* Ag2AlGaS2Te2 (C2, No. 5): r2SCAN meta-GGA effective mass of electrons 0.17 m_0
* InSO3H (P-1): HSE06 hybrid DFT effective mass of electrons 0.74 m_0
* HfGeO4 (P4/nbm, No. 125): HSE06 hybrid DFT effective mass of electrons 1.02 m_0
* MgHg3STe3 (Amm2, No. 38): HSE06 hybrid DFT effective mass of electrons 0.04 m_0
* BeSe (P-3m1, No. 164): DFT-LDA effective mass of electrons 0.48 m_0
* K2O6IBr (R3m, No. 160): SCAN effective mass of electrons 0.52 m_0
* TaGaOBr3Cl (P1, No. 1): r²SCAN+rVV10 (remark: doubtful) effective mass of electrons 0.90 m_0
* SrMg2P2O8 (P-3): r²SCAN+rVV10 effective mass of electrons 0.51 m_0
* InSbTe3 (Pnma, No. 62), 2D form, layer count 4: HISS effective mass of electrons 0.29 m_0
* CaYPS (R3m, No. 160): r²SCAN+rVV10 (remark: doubtful) effective mass of electrons 0.31 m_0
* KNaTl2O2 (Cm, No. 8): WC effective mass of electrons 0.40 m_0
* Ba2CuAu3P8 (C2, No. 5): r2SCAN meta-GGA (remark: doubtful) effective mass of electrons 0.30 m_0
* Zn3Al2Te6 (R3): GAM effective mass of electrons 0.15 m_0
* Ga2AlAs3 (C2, No. 5): DFT (PBEsol) effective mass of electrons 0.06 m_0
* Ba2CaPbSe4 (P2/m): r2SCAN meta-GGA (remark: doubtful) effective mass of electrons 0.46 m_0
* SrCaScAgTe4 (P2/m, No. 10): MN15-L effective mass of electrons 0.43 m_0
* Sr2Sn3O8 (C2/m): r²SCAN+D3(BJ)-ATM effective mass of electrons 0.36 m_0
* Sb4SeTe5 (P2/m): HLE16 effective mass of electrons 0.15 m_0
* Zn2Cd2STe3 (Cmm2, No. 35): GLLB-SC effective mass of electrons 0.10 m_0
* InSbSe3 (Cmc21): TM effective mass of electrons 0.26 m_0
* Cd4ZnSeTe4 (I-4m2, No. 119): optPBE-vdW effective mass of electrons 0.05 m_0
* InGaSb2 (Pmc21, No. 26): HSE06 hybrid DFT effective mass of electrons 0.03 m_0; vs experiment: Ga0.5In0.5Sb (alloy, F-43m): electron mass 0.065 m_e (polycrystal, 1.2e+19 carriers per cm³, 300 K, n-type, infrared reflectivity)
* Cu2ScAlSe4 (Fmm2, No. 42): DFT (PBEsol) effective mass of electrons 0.93 m_0
* ZrSn2S5Se (Cm, No. 8): rVV10 (remark: doubtful: the gap is so narrow that the bands may be inverted) effective mass of electrons 0.69 m_0